Compound, Symmetry, Functional, Formation energy from the elements [eV per atom], lab value
La₃YS₆, R3̄, r2SCAN+rVV10, -2.46, -
Ta₂MnCo₃, R3̄m, r2SCAN, -0.12, -
Sr2La2CuMnO8, Pmmm, r2SCAN+U, -2.79, -
ZrP₂S₆, P4₂/m, r2SCAN, -0.80, -
MgMn₅Cr(PO₄)₆, P1, r2SCAN+U, -2.41, -
Cs₃ThPu₂Se₆, C2/m, r2SCAN+rVV10, -1.85, -
Zr₄FeCo, I422, r2SCAN, -0.07, -
Ru2PdAl3, Cmmm, r2SCAN, -0.88, -
Sr₂NiAgN, P4/mmm, r2SCAN, -0.46, -
Na₂InPuBr₆, R3, r2SCAN+rVV10, -1.60, -
C5H5CuIN3O2, P21/c, r2SCAN+rVV10, -0.14, -
ZrFe₄B₄, P4₂/nmc, r2SCAN, -0.31, -
Rb₄AmF₁₀, C2/m, r2SCAN, -2.88, -
MnAl, Pnma, r2SCAN, -0.28, MnAl (phase not stated): formation enthalpy = -43.4 kJ/mol
AgMnIO₆, P312, r2SCAN, -0.84, -
TlNiPu₂S₄, Cmcm, r2SCAN, -1.50, -
CaMg₄Cu₂, P4₂/mnm, r2SCAN, -0.06, -
RTA (RTA), -, r2SCAN, -2.35, -
BaNb₁₀SiO₁₉, P6₃, r2SCAN, -2.78, -
YAgAu₂, Pmmn, r2SCAN, -0.65, -
AgFe₂S₃, P2₁/c, r2SCAN, -0.50, -
Nb2V3Ga, R-3m, r2SCAN, -0.18, -
La₂TiPt₃Si₄, P4̄m2, r2SCAN, -1.12, -
CuCd2F8, C2/m, r2SCAN, -1.93, -